DFT results

At the PBEsol level, YSb2O4Cl (P4/mmm) shows a lowest optical phonon at the zone centre (negative if imaginary) of 72.96 cm⁻¹, a mean electronic relative permittivity of 6.322 and a long-wavelength refractive index (mean over directions) of 2.514.
According to r2SCAN+D3(BJ), Hf2S10Sn3 (P-3m1, trigonal) has a volume of 23 Å³ per atom.
At the PBE0 level, ZnSiO3 (Cmcm) shows a computed band gap of 5.6 eV.
At the HSE12 level, C2NbZr (P-6m2, hexagonal) (under 5 GPa) shows a computed band gap of 0.0 eV.
At the PET-MAD-S 1.6 (machine-learned potential) level, AuBGeS4 (I-4, tetragonal) shows a formation energy of -0.3 eV per atom.
According to LDA, SrCaPb (Pnma) has a computed smallest direct gap of 0.337 eV.
According to r2SCAN+D3(BJ), OF2 (Pnma) (at 2 GPa) (remark: doubtful) has a mean electron effective mass of 1.76 electron masses.
According to r2SCAN+rVV10, MgHfZn (P4/nmm) has a volume of 19 Å³ per atom.
At the PBEsol level, Hg2CuTi-type FeGaTi2 (-1.2% uniaxial deformation along [111]) shows a volume of 13 Å³ per atom.
At the PBEsol level, As2Ca2Cl2OTi2 (I4/mmm, tetragonal) ((001)-plane biaxial strain: +0.75%) shows a net magnetic moment of 0.0 μB per atom.
At the r2SCAN+rVV10 level, BN (P-6m2, hexagonal) (+3% [1-100] uniaxial strain, lateral dimensions fixed) shows a mean electron effective mass of 0.73 electron masses.
According to r²SCAN, Si2Sr3Zn4 (C2/m, monoclinic) ((001)-plane biaxial strain: +0.75%) has a longest distance from Sr to its first shell of neighbours of 3.462 Å and a strain normal to the (001) plane of -0.402 %.